Relaxed structures from a DFT study of an O vacancy near the interface of SiO2 on 4H-SiC(1-100)

They can include metastable forms and reference structures, such as a clean host or a free molecule. Learned potentials proposed many of the starting structures, and made any amorphous part.

A periodic cell (C80H4O68Si112, charge +2), relaxed in r2SCAN:
264
Lattice="12.3112 0 0 0 10.0772 0 -0.1149 0.7693 25.09" pbc="T T T"
Si 7.629 5.141 0.202
Si 4.532 5.261 0.178
C 7.754 7.047 0.207
C 1.491 7.166 0.224
C 4.602 7.175 0.159
H 3.036 10.021 0.17
Si 10.752 5.131 0.347
Si 1.484 5.275 0.306
C 10.741 7.024 0.357
Si 6.098 2.674 1.137
Si 3.032 2.767 1.133
C 9.159 4.528 1.132
C 6.077 4.559 1.054
Si 3.053 7.751 1.129
Si 6.161 7.758 1.059
Si 12.3 2.638 1.155
Si 9.19 2.683 1.226
C 12.304 4.525 1.167
C 3.037 4.662 1.181
Si 9.214 7.746 1.193
Si 12.282 7.748 1.173
C 3.045 9.619 1.193
C 6.17 9.641 1.155
C 9.196 9.641 1.173
C 12.239 9.626 1.187
Si 1.502 0.185 2.04
Si 4.594 0.192 2.02
C 1.53 2.077 2.033
C 4.556 2.089 2.009
Si 7.667 0.179 2.087
Si 10.728 0.176 2.093
C 7.637 2.075 2.067
C 10.748 2.07 2.071
Si 3.046 5.242 2.946
Si 6.112 5.208 2.878
Si 9.184 5.204 2.919
Si 12.286 5.193 2.945
C 3.053 7.13 2.916
C 6.149 7.107 2.855
C 9.209 7.101 2.944
C 12.287 7.094 2.934
Si 1.515 2.701 3.818
Si 4.573 2.703 3.801
Si 7.654 2.699 3.829
Si 10.745 2.697 3.834
C 1.513 4.59 3.842
C 4.586 4.594 3.808
C 7.647 4.588 3.804
C 10.732 4.585 3.817
Si 1.513 7.742 3.819
Si 4.602 7.747 3.78
Si 7.665 7.73 3.809
Si 10.75 7.727 3.831
C 1.502 9.629 3.821
C 4.596 9.634 3.803
C 7.67 9.618 3.845
C 10.739 9.615 3.851
Si 3.05 0.181 4.696
Si 6.125 0.183 4.704
Si 9.205 0.178 4.729
Si 12.283 0.182 4.719
C 3.046 2.077 4.705
C 6.114 2.077 4.695
C 9.203 2.076 4.719
C 12.284 2.079 4.715
Si 1.506 5.225 5.615
Si 4.587 5.225 5.583
Si 7.659 5.224 5.586
Si 10.739 5.223 5.596
C 1.511 7.119 5.606
C 4.596 7.122 5.573
C 7.668 7.116 5.59
C 10.748 7.114 5.608
Si 3.043 2.706 6.475
Si 6.123 2.704 6.46
Si 9.209 2.706 6.491
Si 12.278 2.708 6.487
C 3.051 4.596 6.503
C 6.119 4.592 6.47
C 9.205 4.595 6.487
C 12.269 4.597 6.504
Si -0.03 7.744 6.497
Si 3.057 7.743 6.477
Si 6.131 7.745 6.467
Si 9.208 7.744 6.484
C -0.029 9.631 6.499
C 3.048 9.631 6.481
C 6.129 9.632 6.482
C 9.213 9.632 6.504
C 4.588 2.08 7.339
C 1.498 2.083 7.37
C 7.663 2.082 7.359
C 10.751 2.091 7.404
Si 1.509 10.266 7.372
Si 4.588 10.263 7.354
Si 7.668 10.267 7.363
Si 10.752 10.27 7.389
Si 6.119 5.228 8.234
C 6.139 7.12 8.246
Si 3.051 5.228 8.286
Si 9.209 5.233 8.262
Si 12.263 5.231 8.283
C -0.036 7.124 8.291
C 3.057 7.122 8.273
C 9.211 7.126 8.27
Si 1.49 2.706 9.136
Si 4.592 2.71 9.088
Si 7.662 2.714 9.12
C 7.654 4.601 9.105
Si 4.614 7.738 9.136
Si 7.672 7.755 9.136
C 4.596 9.622 9.133
C 7.675 9.639 9.144
Si 10.754 2.721 9.188
C 1.486 4.596 9.169
C 4.606 4.599 9.182
C 10.729 4.612 9.222
Si 1.513 7.75 9.153
Si 10.735 7.757 9.174
C 1.507 9.637 9.159
C 10.758 9.646 9.178
C 3.053 2.057 9.938
C 6.111 2.079 9.975
C 9.194 2.087 10.027
Si 3.061 10.237 10.014
Si 6.129 10.274 9.994
Si 9.211 10.283 10.026
C -0.011 2.112 10.127
Si -0.015 10.283 10.072
Si 7.645 5.242 10.844
Si 1.482 5.248 10.932
C 1.516 7.137 10.947
C 4.649 7.121 10.933
C 7.674 7.142 10.933
Si 4.642 5.228 10.987
Si 10.717 5.268 11.021
C 10.718 7.16 10.997
Si 3.04 2.711 11.633
Si 6.068 2.688 11.721
Si 9.208 2.703 11.787
C 3.03 4.6 11.771
C 9.121 4.577 11.782
Si 3.103 7.71 11.79
Si -0.027 7.78 11.813
Si 6.155 7.81 11.793
Si 9.178 7.821 11.838
C 3.075 9.581 11.815
C 6.141 9.685 11.781
C 9.214 9.698 11.826
Si -0.006 2.769 11.943
C 6.209 4.563 11.879
C -0.007 9.642 11.873
C 12.253 4.667 11.972
C 4.524 2.107 12.62
C 1.622 2.067 12.687
C 7.609 2.132 12.651
C 10.732 2.098 12.712
Si 1.572 10.243 12.694
Si 4.591 10.292 12.668
Si 7.656 10.35 12.662
Si 10.764 10.308 12.714
O 8.713 4.941 13.17
O 3.263 6.946 13.259
O 12.236 7.142 13.342
O 6.341 7.484 13.445
Si 7.163 4.455 13.524
Si 2.982 5.351 13.468
O 8.967 7.548 13.491
Si 0.084 5.549 13.639
H 10.649 2.46 13.746
O 7.324 2.845 13.917
O 2.148 2.521 14
H 4.631 9.837 14.078
Si 3.791 2.804 14.155
O 1.553 5.26 14.238
Si 7.629 8.072 14.231
O 1.698 9.747 14.246
O 7.636 9.718 14.211
O 10.815 9.793 14.281
O 4.005 4.439 14.36
O 6.703 5.144 14.899
O 11.4 5.229 14.94
O 4.297 2.163 15.536
Si 1.817 9.142 15.723
O 2.818 7.843 15.806
Si 11.198 9.703 15.819
O 7.633 7.887 15.891
O 0.236 8.885 16.162
O 11.175 1.127 16.44
Si 6.242 5.187 16.434
Si 11.4 5.133 16.53
O 5.247 6.479 16.562
O 9.915 9 16.593
Si 8.365 8.965 16.796
O 2.405 10.244 16.768
Si 4.059 7.562 16.856
Si 4.275 2.891 16.976
O 10.532 3.655 16.963
O 2.981 3.862 17.143
O 5.566 3.866 17.078
O 4.711 9.055 17.133
O 0.534 5.205 17.225
O 7.728 5.195 17.2
O 0.687 2.708 17.42
O 10.213 5.922 17.367
Si 11.464 2.283 17.485
Si 9.153 4.721 17.739
Si 1.543 4.036 17.823
Si 3.689 10.192 17.772
O 7.648 9.777 17.937
O 4.288 1.614 17.991
O 3.285 7.091 18.198
O 11.05 2.012 18.985
O 8.979 3.932 19.098
O 3.233 9.577 19.203
O 1.765 4.222 19.393
Si 3.299 7.982 19.561
O 9.531 9.61 19.553
Si 7.977 10.099 19.592
O 7.855 1.633 19.941
O 4.741 7.667 20.202
O 11.597 7.988 20.345
O 1.99 7.571 20.375
O 6.961 9.142 20.409
Si 8.582 3.052 20.451
Si 11.318 2.019 20.607
Si 10.624 9.236 20.724
Si 1.208 4.251 20.922
O 0.218 2.965 21.049
O 11.543 10.549 20.99
O 0.382 5.643 21.081
Si 0.57 7.259 21.078
Si 6.045 7.933 21.105
O 9.933 2.602 21.201
O 6.89 6.554 21.228
O 7.854 4.13 21.417
O 9.593 8.957 21.921
O 2.454 4.082 21.955
Si 7.812 5.595 22.181
O 9.228 6.415 22.312
O 0.613 7.876 22.549
O 5.491 8.277 22.558
Si 9.345 7.87 23.074
O 2.935 8.93 23.088
Si 2.759 4.478 23.508
Si 1.403 8.77 23.634
Si 4.464 8.902 23.628
O 7.337 5.414 23.72
O 0.759 10.282 23.663
O 4.978 10.462 23.719
O 7.651 0.886 23.846
O 4.107 5.395 23.75
O 10.496 0.859 23.874
O 1.47 5.4 23.892
O 7.968 8.203 23.893
H 10.684 5.484 24.025
O 10.634 8.115 24.022
Si 11.986 1.022 24.563
Si 6.172 1.097 24.552
Si 9.073 1.194 24.599
O 2.866 3.233 24.575
O 5.958 2.707 24.743
O -0.088 2.641 24.76
O 9.083 2.817 24.809

A periodic cell (C80H4O68Si112, charge +2), relaxed in r2SCAN:
264
Lattice="12.3112 0 0 0 10.0772 0 -0.1149 0.7693 25.09" pbc="T T T"
Si 7.627 5.135 0.148
Si 4.535 5.268 0.157
C 7.806 7.045 0.155
C 1.498 7.177 0.234
C 4.629 7.184 0.151
H 3.048 10.027 0.168
Si 10.751 5.111 0.329
Si 1.49 5.286 0.299
C 10.749 7.008 0.339
C 6.087 4.571 1.042
Si 6.104 2.685 1.13
Si 3.036 2.78 1.107
C 9.158 4.532 1.121
Si 3.066 7.763 1.133
Si 6.166 7.779 1.072
Si 12.303 2.646 1.151
Si 9.19 2.685 1.222
C -0.002 4.535 1.169
C 3.045 4.674 1.18
Si 9.221 7.782 1.219
Si 12.299 7.772 1.189
C 3.056 9.629 1.193
C 12.243 9.64 1.187
C 6.185 9.652 1.154
C 9.206 9.653 1.173
Si 1.509 0.196 2.039
Si 4.601 0.204 2.021
C 1.539 2.088 2.027
C 4.561 2.1 2
Si 7.672 0.192 2.093
Si 10.737 0.19 2.098
C 7.642 2.082 2.068
C 10.752 2.081 2.071
Si 3.053 5.248 2.941
Si 6.119 5.212 2.867
Si 9.186 5.206 2.907
Si 12.288 5.199 2.942
C 3.063 7.137 2.917
C 6.163 7.114 2.853
C 9.216 7.105 2.939
C 12.289 7.1 2.938
Si 1.521 2.706 3.813
Si 4.578 2.709 3.795
Si 7.659 2.704 3.83
Si 10.748 2.703 3.834
C 1.518 4.596 3.839
C 4.595 4.6 3.803
C 7.652 4.593 3.799
C 10.733 4.591 3.814
Si 1.522 7.749 3.828
Si 7.667 7.74 3.823
Si 10.758 7.737 3.846
Si 4.607 7.754 3.79
C 1.509 9.635 3.819
C 4.606 9.641 3.803
C 7.679 9.623 3.847
C 10.744 9.622 3.853
Si 3.055 0.186 4.703
Si 6.13 0.189 4.714
Si 9.211 0.184 4.741
Si 12.288 0.186 4.728
C -0.021 2.082 4.711
C 3.052 2.081 4.701
C 6.12 2.081 4.694
C 9.208 2.08 4.72
Si 1.51 5.226 5.615
Si 4.595 5.227 5.583
Si 7.664 5.225 5.587
Si 10.74 5.224 5.597
C 1.516 7.12 5.607
C 4.605 7.123 5.573
C 7.675 7.117 5.592
C 10.751 7.115 5.611
Si -0.03 2.707 6.487
Si 3.047 2.705 6.474
Si 6.129 2.705 6.465
Si 9.213 2.705 6.496
C 3.058 4.596 6.496
C 6.126 4.592 6.47
C 9.208 4.594 6.487
C 12.273 4.595 6.5
Si -0.026 7.742 6.509
Si 3.063 7.742 6.488
Si 6.136 7.746 6.481
Si 9.212 7.745 6.5
C -0.025 9.63 6.501
C 3.053 9.631 6.482
C 6.138 9.633 6.484
C 9.218 9.631 6.509
C 4.594 2.079 7.337
C 1.502 2.079 7.364
C 7.669 2.08 7.362
C 10.755 2.087 7.402
Si 1.51 10.262 7.385
Si 4.592 10.26 7.365
Si 7.675 10.265 7.382
Si 10.755 10.265 7.406
Si 6.127 5.226 8.242
C 6.149 7.117 8.248
Si 3.058 5.224 8.286
Si 9.21 5.23 8.269
Si 12.266 5.226 8.286
C -0.033 7.117 8.291
C 3.066 7.117 8.274
C 9.215 7.12 8.273
Si 1.491 2.698 9.135
Si 4.595 2.707 9.091
Si 7.667 2.709 9.131
C 7.66 4.594 9.114
C 4.601 9.617 9.132
Si 10.758 2.712 9.191
C 1.493 4.586 9.157
C 4.614 4.594 9.178
C 10.73 4.601 9.22
Si 1.516 7.742 9.165
Si 4.624 7.733 9.153
Si 7.678 7.749 9.16
Si 10.735 7.746 9.193
C 1.505 9.629 9.164
C 7.684 9.635 9.154
C 10.761 9.634 9.184
C 3.056 2.047 9.928
C 6.116 2.071 9.976
C 9.201 2.076 10.034
Si 3.062 10.227 10.025
Si 6.132 10.263 10.013
C -0.011 2.093 10.121
Si -0.021 10.265 10.102
Si 9.221 10.268 10.062
Si 1.486 5.235 10.928
Si 7.649 5.241 10.862
C 1.52 7.124 10.94
C 4.667 7.116 10.939
C 7.684 7.133 10.94
Si 4.647 5.224 10.996
Si 10.726 5.254 11.026
C 10.716 7.143 10.998
Si 3.04 2.707 11.625
Si 6.063 2.684 11.725
Si 9.226 2.677 11.8
C 3.036 4.591 11.759
C 9.116 4.553 11.806
Si 3.108 7.697 11.792
Si -0.028 7.756 11.827
Si 6.178 7.796 11.846
C 3.076 9.571 11.807
C 6.14 9.674 11.78
C 9.224 9.687 11.848
Si -0.015 2.752 11.935
C -0.043 4.641 11.939
C 6.214 4.551 11.887
Si 9.179 7.809 11.883
C -0.02 9.62 11.896
C 4.519 2.09 12.606
C 1.623 2.045 12.674
C 7.604 2.105 12.67
C 10.737 2.069 12.742
Si 1.562 10.214 12.713
Si 4.592 10.275 12.677
Si 7.656 10.307 12.706
Si 10.759 10.27 12.825
O 8.714 4.919 13.173
O 3.281 6.93 13.245
O 12.244 7.096 13.324
Si 2.991 5.34 13.474
O 6.392 7.459 13.462
O 8.981 7.533 13.504
Si 7.16 4.459 13.566
Si 0.079 5.499 13.636
H 10.668 2.473 13.763
O 7.342 2.824 13.891
O 2.128 2.511 13.963
Si 3.774 2.779 14.15
H 4.625 9.819 14.081
O 1.562 5.233 14.207
O 1.71 9.717 14.237
O 7.614 9.681 14.207
O 4.02 4.406 14.327
Si 7.665 8.048 14.351
O 10.787 9.782 14.384
O 11.361 5.067 14.79
O 6.704 5.088 14.943
O 4.225 2.088 15.507
Si 1.738 9.01 15.692
O 2.763 7.75 15.756
O 7.661 7.73 15.924
Si 11.154 9.374 15.925
O 0.222 8.519 15.981
Si 11.28 4.69 16.367
Si 6.077 5.198 16.437
O 5.024 6.427 16.4
O 10.95 3.107 16.465
O 9.969 8.571 16.644
O 11.437 0.612 16.798
Si 3.964 7.547 16.837
O 2.255 10.119 16.765
Si 4.179 2.858 16.94
O 5.464 3.812 16.998
O 10.056 5.501 17.03
O 2.918 3.866 17.057
O 0.396 4.937 17.133
O 4.598 9.048 17.098
Si 8.538 8.135 17.287
O 7.301 5.42 17.428
Si 11.653 2.035 17.456
O 0.899 2.424 17.658
Si 3.564 10.169 17.736
Si 1.494 3.926 17.805
O 4.141 1.594 17.956
Si 8.77 5.693 18.017
O 7.781 9.431 18.012
O 3.263 7.109 18.238
O 11.028 2.142 18.933
O 8.901 4.437 19.12
O 3.165 9.604 19.205
O 1.782 4.32 19.346
Si 8.039 10.171 19.474
Si 3.339 8.03 19.571
O 9.617 9.768 19.604
O 7.927 1.774 19.696
Si 8.565 3.267 20.24
O 4.825 7.812 20.164
O 11.722 8.171 20.339
Si 11.271 2.178 20.531
O 2.111 7.609 20.512
O 7.043 9.337 20.511
Si 10.703 9.388 20.729
Si 1.202 4.338 20.851
O 0.191 3.09 21.029
O 11.533 0.662 21.063
O 9.888 2.815 21.075
O 0.395 5.74 21.057
Si 0.625 7.343 21.07
Si 6.127 8.085 21.066
O 6.963 6.691 21.208
O 7.759 4.166 21.384
O 2.442 4.146 21.92
O 9.705 8.966 21.933
Si 7.793 5.619 22.113
O 9.244 6.396 22.334
O 0.594 7.894 22.589
O 5.537 8.322 22.555
Si 9.381 7.863 23.015
O 2.95 8.937 23.11
Si 2.747 4.501 23.463
Si 1.417 8.787 23.631
Si 4.49 8.92 23.602
O 4.097 5.415 23.742
O 7.31 5.454 23.677
O 0.789 10.303 23.687
O 4.965 10.489 23.738
O 7.654 0.883 23.854
O 10.505 0.86 23.885
O 1.464 5.416 23.895
O 8.031 8.243 23.911
H 10.699 5.472 24.007
O 10.615 8.131 24.064
Si 11.996 1.039 24.549
Si 6.177 1.114 24.539
Si 9.079 1.203 24.582
O 2.865 3.26 24.555
O 5.971 2.722 24.742
O -0.088 2.657 24.762
O 9.085 2.822 24.809

A periodic cell (C80H4O68Si112, charge +1, net moment 1 μB), relaxed in r2SCAN:
264
Lattice="12.3112 0 0 0 10.0772 0 -0.1149 0.7693 25.09" pbc="T T T"
C 4.593 7.186 0.15
Si 7.621 5.155 0.195
Si 4.523 5.273 0.172
C 7.745 7.063 0.193
C 1.482 7.182 0.22
H 3.028 10.034 0.161
Si 10.741 5.145 0.339
Si 1.475 5.291 0.302
C 10.729 7.037 0.347
Si 6.152 7.77 1.047
Si 6.088 2.688 1.128
Si 12.29 2.654 1.149
Si 3.022 2.782 1.129
C 9.15 4.543 1.129
C 6.068 4.573 1.05
Si 3.045 7.765 1.119
C 6.16 9.653 1.147
Si 9.18 2.698 1.219
C 12.293 4.54 1.162
C 3.028 4.676 1.179
Si 9.204 7.76 1.181
Si 12.271 7.763 1.162
C 3.036 9.634 1.185
C 12.229 9.641 1.178
C 9.187 9.656 1.165
Si 1.492 0.2 2.031
Si 4.586 0.206 2.012
C 1.519 2.092 2.028
C 4.547 2.104 2.003
Si 7.658 0.193 2.077
Si 10.718 0.19 2.084
C 7.627 2.089 2.059
C 10.738 2.085 2.064
C 6.139 7.121 2.846
Si 6.102 5.222 2.871
Si 9.175 5.219 2.911
Si 12.275 5.209 2.938
Si 3.037 5.258 2.941
C 3.044 7.146 2.908
C 9.199 7.116 2.935
C 12.275 7.11 2.925
Si 1.504 2.716 3.811
Si 4.564 2.718 3.794
Si 7.644 2.714 3.82
Si 10.735 2.712 3.827
C 1.502 4.606 3.835
C 4.577 4.609 3.801
C 7.637 4.602 3.796
C 10.721 4.6 3.811
Si 7.656 7.744 3.799
Si 10.739 7.742 3.822
Si 1.502 7.757 3.81
Si 4.593 7.761 3.772
C 1.492 9.644 3.812
C 4.587 9.649 3.795
C 7.66 9.632 3.836
C 10.729 9.63 3.843
Si 3.039 0.195 4.688
Si 6.116 0.198 4.697
Si 9.195 0.193 4.722
Si 12.272 0.196 4.712
C 3.036 2.092 4.696
C 6.105 2.091 4.687
C 9.193 2.091 4.712
C 12.273 2.093 4.707
Si 1.495 5.24 5.608
Si 4.579 5.24 5.577
Si 7.65 5.239 5.578
Si 10.728 5.238 5.589
C 1.5 7.134 5.596
C 4.587 7.137 5.563
C 7.658 7.131 5.58
C 10.737 7.129 5.598
Si 3.033 2.721 6.466
Si 6.114 2.72 6.453
Si 9.199 2.721 6.485
Si 12.267 2.723 6.48
C 3.042 4.611 6.492
C 6.111 4.607 6.462
C 9.195 4.61 6.48
C 12.259 4.612 6.495
Si 3.046 7.757 6.467
Si 6.123 7.76 6.458
Si 9.198 7.759 6.476
Si 12.27 7.758 6.489
C 3.037 9.646 6.471
C 6.121 9.648 6.473
C 9.203 9.647 6.496
C 12.271 9.646 6.49
C 4.578 2.096 7.328
Si 4.578 10.278 7.344
C 1.487 2.098 7.359
C 7.654 2.098 7.352
C 10.74 2.106 7.396
Si 1.497 10.28 7.366
Si 7.66 10.282 7.359
Si 10.741 10.284 7.385
Si 6.112 5.243 8.228
C 6.131 7.136 8.233
Si 3.042 5.242 8.277
Si 9.198 5.247 8.258
Si 12.252 5.245 8.276
C 3.047 7.137 8.258
C 9.202 7.141 8.259
C 12.263 7.138 8.28
Si 1.479 2.72 9.127
Si 4.583 2.726 9.079
Si 7.653 2.73 9.117
C 7.644 4.617 9.102
Si 1.502 7.764 9.143
Si 4.605 7.754 9.12
Si 7.663 7.77 9.129
C 4.585 9.639 9.118
C 7.668 9.656 9.137
Si 10.744 2.736 9.184
C 1.478 4.61 9.153
C 4.599 4.614 9.169
C 10.718 4.627 9.213
Si 10.723 7.77 9.169
C 1.493 9.651 9.151
C 10.748 9.66 9.171
C 3.043 2.072 9.922
C 6.101 2.098 9.966
C 9.185 2.103 10.024
Si 3.049 10.252 10.004
Si 6.117 10.292 9.983
Si 9.206 10.299 10.03
C -0.022 2.124 10.117
Si -0.03 10.297 10.074
Si 7.635 5.257 10.848
Si 1.473 5.26 10.919
C 4.64 7.136 10.907
C 1.506 7.151 10.928
C 7.666 7.159 10.919
Si 4.635 5.243 10.979
Si 10.71 5.281 11.018
C 10.705 7.175 10.986
Si 3.03 2.726 11.619
Si 6.059 2.71 11.717
C 3.024 4.613 11.749
Si 9.201 2.717 11.791
C 9.112 4.591 11.781
Si 3.095 7.725 11.767
Si -0.037 7.791 11.803
Si 6.142 7.825 11.773
Si 9.166 7.839 11.836
C 3.064 9.596 11.798
C 6.128 9.699 11.758
C 9.21 9.716 11.83
Si -0.018 2.785 11.937
C 6.199 4.584 11.884
C 12.253 4.68 11.946
C -0.024 9.654 11.877
C 4.513 2.119 12.6
C 7.596 2.148 12.64
Si 7.64 10.365 12.647
C 1.612 2.08 12.671
C 10.725 2.114 12.716
Si 1.56 10.254 12.689
Si 4.58 10.306 12.652
Si 10.757 10.323 12.757
O 8.704 4.954 13.164
O 3.272 6.956 13.222
O 12.231 7.145 13.315
O 6.314 7.485 13.414
Si 2.985 5.366 13.45
O 8.939 7.565 13.48
Si 7.16 4.473 13.559
Si 0.075 5.549 13.632
H 10.652 2.493 13.746
O 7.303 2.853 13.906
O 2.139 2.541 13.978
Si 3.783 2.816 14.137
H 4.621 9.847 14.059
O 1.56 5.277 14.204
Si 7.59 8.086 14.213
O 7.598 9.728 14.177
O 1.687 9.757 14.233
O 4.017 4.449 14.326
O 10.81 9.851 14.344
O 11.389 5.19 14.862
O 6.757 5.151 14.956
O 4.275 2.16 15.509
O 2.816 7.774 15.701
Si 1.773 9.019 15.66
Si 11.246 9.461 15.84
O 7.542 7.897 15.855
O 0.236 8.512 15.959
O 11.135 3.093 16.408
Si 11.385 4.701 16.402
Si 6.173 5.252 16.468
O 5.099 6.461 16.458
O 9.893 8.803 16.549
O 11.571 0.623 16.787
Si 3.987 7.56 16.814
Si 8.354 8.852 16.821
O 2.289 10.101 16.767
Si 4.274 2.893 16.953
O 5.581 3.847 17.04
O 3.031 3.915 17.137
O 4.642 9.052 17.091
O 0.495 4.954 17.172
O 10.107 5.321 17.217
O 7.455 5.575 17.438
Si 11.787 2.045 17.455
Si 8.708 4.506 17.567
O 1.018 2.436 17.709
Si 3.604 10.171 17.737
O 4.211 1.592 17.937
Si 1.593 3.952 17.861
O 7.648 9.696 17.943
O 3.205 7.126 18.166
O 11.074 2.127 18.895
O 8.724 3.896 19.069
O 3.219 9.585 19.203
O 1.831 4.32 19.408
Si 3.277 7.987 19.541
O 9.527 9.591 19.536
Si 7.966 10.052 19.594
O 7.803 1.558 19.993
O 4.725 7.639 20.159
O 11.61 8.017 20.342
Si 8.516 3.027 20.419
O 1.998 7.583 20.405
O 6.968 9.07 20.411
Si 11.307 2.074 20.503
Si 10.634 9.268 20.701
Si 1.209 4.277 20.901
O 11.534 10.599 20.919
O 0.213 2.998 21.006
O 9.915 2.62 21.115
O 0.378 5.663 21.105
Si 0.566 7.273 21.077
Si 6.021 7.884 21.08
O 6.837 6.495 21.241
O 7.833 4.072 21.479
O 9.617 8.978 21.916
O 2.439 4.085 21.961
Si 7.794 5.558 22.176
O 9.191 6.424 22.299
O 5.454 8.258 22.528
O 0.597 7.891 22.555
Si 9.328 7.88 23.048
O 2.923 8.95 23.09
Si 2.745 4.487 23.501
Si 1.391 8.785 23.627
Si 4.457 8.903 23.608
O 7.332 5.413 23.729
O 0.751 10.299 23.66
O 4.983 10.459 23.703
O 7.643 0.901 23.841
O 4.095 5.403 23.751
O 10.488 0.872 23.87
O 1.461 5.413 23.894
O 7.953 8.223 23.879
H 10.671 5.492 24.018
O 10.611 8.118 24.014
Si 6.164 1.106 24.54
Si 11.977 1.039 24.552
Si 9.066 1.21 24.589
O 2.855 3.245 24.576
O 5.943 2.715 24.737
O -0.098 2.659 24.756
O 9.075 2.832 24.804
